DFT results

| Crystal | Space group | Case | Method | Remark | ΔHf [eV per atom] | expt. |
|---|---|---|---|---|---|---|
| Ca2IrAlO6 | C2/m | - | MACE-MPA-0 (machine-learned potential) | - | -2.4 | - |
| hexagonal MgS | P63mc | P63mc starting geometry | r2SCAN+rVV10 | doubtful: it includes the strain energy of another functional's geometry | -1.7 | MgS (Fm-3m): formation enthalpy = -334 kJ/mol (293 K) |
| Y2CoPd3 | R-3m | - | DFT (LDA) | doubtful: it includes the strain energy of another functional's geometry | -0.6 | - |
| Hf2S2TeSe | Imm2 | - | DFT-HSE06 | doubtful: it includes the strain energy of another functional's geometry | -1.5 | - |
| hexagonal BaSrZn2Si2 | P-6m2 | - | DFT-r2SCAN | - | -0.5 | - |
| InAl6P2As5 | Imm2 | - | DFT-PBEsol | - | -0.4 | - |
| chalcopyrite LiInSe2 | I-42d | - | DFT-HSE06 | doubtful: it includes the strain energy of another functional's geometry | -1.0 | - |
| tetragonal VFeCoGe | P4mm | - | RPA@PBEsol | doubtful: it includes the strain energy of another functional's geometry | -0.1 | - |
| orthorhombic Ba3SrO4 | Amm2 | - | MACE-MPA-0 (machine-learned potential) | - | -2.6 | - |
| orthorhombic Pt3AgCu4 | Pmm2 | - | DFT-r2SCAN | doubtful: it includes the strain energy of another functional's geometry | -0.1 | - |
| orthorhombic Nb3SbC | Cmcm | - | PET-OMat-S (machine-learned potential) | - | -0.4 | - |
| orthorhombic In5B2P5As2 | Imm2 | - | DFT-PBEsol | - | 0.1 | - |
| hexagonal LuIrAl | P-62m | - | DFT (LDA) | - | -0.9 | - |
| tetragonal LiBaOH | P4/nmm | - | DFT-r2SCAN | - | -1.7 | - |
| tetragonal Nd2MnReGa2 | P-4m2 | - | PET-OMat-S (machine-learned potential) | - | -0.2 | - |
| tetragonal Cd3PtAu2 | P4/mmm | - | DFT-PBEsol | - | -0.2 | - |
| monoclinic Sc4ZrSe | C2/c | - | MS1 | doubtful: it includes the strain energy of another functional's geometry | -0.4 | - |
| CoRu | P-3m1 | - | DFT (LDA) | doubtful: it includes the strain energy of another functional's geometry | 0.3 | - |
| cubic TiNb3Co8Al4 | Pm-3m | - | SCAN+rVV10 | doubtful: it includes the strain energy of another functional's geometry | -0.6 | - |
| monoclinic Sr2WTiO6 | C2/m | - | r2SCAN+rVV10 | - | -3.1 | - |
| trigonal Zr2VS2Se4 | P3m1 | - | r2SCAN+D3(BJ) | - | -1.4 | - |
| trigonal Ti6In2N | P-3m1 | - | DFT-PBEsol | - | -0.6 | - |
| trigonal HfZrC2 | P3m1 | - | MACE-MPA-0 (machine-learned potential) | - | -0.9 | - |
| orthorhombic Ir3Co2 | Cmmm | - | DFT-HSE06 | - | 0.0 | - |
| rhombohedral SrAgCl6 | R-3m | - | SevenNet-0 (machine-learned potential) | - | -1.0 | - |
| tetragonal FeAu8 | I4/mmm | - | DFT-PBEsol | - | 0.1 | - |
| rhombohedral LiAl2TaO6 | R-3 | - | DFT-PBEsol | - | -2.8 | - |
| MnPt4Ni4 | I4/mmm | - | PET-OMat-S (machine-learned potential) | - | -0.1 | - |
| tetragonal CaTiPt6 | P4/mmm | - | DFT-r2SCAN | - | -0.8 | - |
| trigonal KMnBiCl6 | P312 | - | DFT-PBEsol | - | -1.3 | - |
| monoclinic NbMoTi4Si2C8 | Pm | - | DFT-HSE06 | - | -0.1 | - |
| tetragonal SnZrGe2O8 | P-42m | - | MACE-MPA-0 (machine-learned potential) | - | -2.0 | - |